Calculated properties

compound, space group, system, functional, remark, result
2H-MoS2, P63/mmc, Mg on Mo's site, DFT-HSE06, -, transition level above valence band (0/-1) 0.20 eV; transition level below conduction band (0/-1) 1.25 eV
1T-HfS2, P-3m1, C on S's site, DD-RSH-CAM, a charge may not be stable, transition level above valence band (+2/+1) 0.87 eV; transition level below conduction band (+2/+1) 1.17 eV; transition level above valence band (+1/0) 0.92 eV; transition level below conduction band (+1/0) 1.13 eV
beta-Si3N4, "P6_3/m, no. 176", "boron-on-silicon substitution, ground-state configuration in each charge state", DFT-r2SCAN, not checked against measurements, transition level above valence band (0/-1) 0.34 eV; pressure coefficient of the transition level's height above the valence band (0/-1) -2 meV/GPa; pressure coefficient of the transition level's depth below the conduction band (0/-1) 16 meV/GPa
CaF2, "Fm-3m, no. 225", germanium-on-calcium substitution, G₀W₀@r2SCAN + r2SCAN relaxation energies, a charge may not be stable; the host's gap may be too narrow; not converged with the cell's size; not checked against measurements, transition level above valence band (0/-1) 9.72 eV; transition level above valence band (-1/-2) 9.66 eV
wurtzite AlN, P63mc, "Be on Al's site next to a vacancy of Al, net spin 1 μB at charge +1 and 0 μB at charge 0, in a metastable form at charge 0", DD-r2SCAN, the same atoms are lower as another defect, transition level above valence band (+1/0) 2.12 eV; transition level below conduction band (+1/0) 4.53 eV
corundum (Al2O3), -, "antimony-on-aluminum substitution, total magnetic moment 1 μB for q = -1 and 0 μB for q = -2", DFT-HSE06, -, transition level above valence band (-1/-2) 6.94 eV; transition level below conduction band (-1/-2) 1.18 eV
4H-SiC, P63mc, "F on C's site, on the quasi-cubic site of C, net spin 1 μB at charge 0 and 0 μB at charge -1, in a metastable form at charge -1", DD-r2SCAN, -, transition level above valence band (0/-1) 3.30 eV; transition level below conduction band (0/-1) 0.20 eV
ferroelectric orthorhombic HfO2, -, "tantalum-on-hafnium substitution, ground-state configuration in each charge state", DFT-HSE06, not checked against measurements, transition level above valence band (0/-1) 5.16 eV; pressure coefficient of the transition level's height above the valence band (0/-1) 20 meV/GPa; pressure coefficient of the transition level's depth below the conduction band (0/-1) -12 meV/GPa
HfZrO4, P21, "Cu on Hf's site, an ordered alloy", r2SCAN with HSE06 band edges, less sure for a partly filled d or f shell; the host's gap may be too narrow; this method missed its lab check, transition level above valence band (+1/-1) 1.09 eV; transition level below conduction band (+1/-1) 4.62 eV; transition level above valence band (-1/-2) 1.92 eV; transition level below conduction band (-1/-2) 3.79 eV; transition level above valence band (-2/-3) 3.79 eV; transition level below conduction band (-2/-3) 1.92 eV
free-standing single layer of 1T-SnS2 with one adsorbed bismuth atom, -, -, DFT-HSE06, such values missed their lab check, transition level above valence band (+2/+1) 0.56 eV; transition level below conduction band (+2/+1) 1.96 eV; transition level relative to the vacuum level (+2/+1) -6.88 eV
Bi atom occupying the N lattice site of a freestanding h-BN single layer, -, -, rev-vdW-DF2, such values missed their lab check, transition level above valence band (+1/0) -0.24 eV; transition level relative to the vacuum level (+1/0) -6.21 eV; transition level above valence band (0/-1) 4.42 eV; transition level relative to the vacuum level (0/-1) -1.55 eV
N on O's site in amorphous In-Ga-Zn oxide (In:Ga:Zn = 3:2:1), -, mean over sites, DFT-r2SCAN, "a learned potential made the glass; not checked against measurements, and a related check on crystals missed", transition level above valence band (+1/-1) 0.64 eV